Calculated properties

binary-encounter-Bethe (BEB) theory on Hartree-Fock orbitals with an ωB97M-V threshold run on gaseous NbCl4(NHtBu), name: (tert-butylamido)tetrachloroniobium (remark: not checked against measurements) finished: peak total electron-impact ionization cross section = 27.6 Å², electron energy at the peak of the ionization cross section = 75 eV
ωB97M-V/SMD//B3LYP-D4 run on the aqueous cleavage of the Ti-O bond of Ti(OH)F2-OTi(OH)3 (a cluster model of TiO2) by F⁻, 3 further explicit waters, etchant at 1 mol/L, a path on which the metal first binds the new group (remark: this method missed its lab check; no saddle was found, so a constrained structure stands in for it; includes the metal's uptake of water; the metal may hold too few waters; forms with a further bridge, which can be much lower, were left out) finished: Gibbs energy of the third transition state relative to the separated reactants (Ti-O breaks, 25 °C) = -18.6 kJ/mol
r2SCAN ΔSCF run on In-Ga-Zn oxide (amorphous, 10:1:1 metal atomic ratio), In atom (neighbours O at 2.08, 2.12, 2.13 and 2.25 Å; H at 1.76 Å; nearest metal In at 3.14 Å; 1.76 Å from the defect) at an O vacancy holding one H (charge +1; as H on metal; the missing O was bonded to 2 In and 1 Ga; nearest metals In at 1.8 Å, In at 2.2 Å, Ga at 2.8 Å, In at 3.2 Å and In at 3.6 Å) (remark: not checked against measurements; a learned potential made the glass; without the cell's charged background, about 0.2 eV higher per unit of positive charge) finished: core-level In 3d binding-energy shift (relative to its element's mean in the defect-free film) = 0.37 eV
PBEsol + non-self-consistent spin-orbit coupling on rescaled r2SCAN geometries run on Os2Al3 (space group I4/mmm), free-standing 1.42 nm thick (001) film, 10 atomic layers, both faces Al-terminated and cut 1.26 Å above the next Os layer, 300 K, current along [010] (remark: not checked against measurements) finished: ballistic conductance per width (Fermi level shifted by -0.2 eV) = 13.9 G₀/nm, ballistic conductance per width (Fermi level shifted by -0.1 eV) = 11.1 G₀/nm, ballistic conductance per width (Fermi level shifted by +0.1 eV) = 8.67 G₀/nm, ballistic conductance per width (Fermi level shifted by +0.2 eV) = 7.75 G₀/nm